DFT results

* ordered In0.5Al0.5As0.5Sb0.5 (11-20) surface [P3m1], 4.3 Å thick: SevenNet-0 (machine-learned potential) surface energy 0.3 J m⁻²
* germanium oxide (100) surface [P4_32_12], 7.5 Å thick: vdW-DF-cx surface energy 0.6 J m⁻²
* ordered PtGe0.5Si0.5 (010) surface [P2_1/m], 3.7 Å thick: rSCAN (remark: doubtful: it includes the strain energy of another functional's geometry) surface energy 1.0 J m⁻²
* ordered PbS0.2Se0.4Te0.4 (010) surface [R3m], 6.6 Å thick: GGA-PBE (remark: doubtful: it includes the strain energy of another functional's geometry) surface energy 0.4 J m⁻²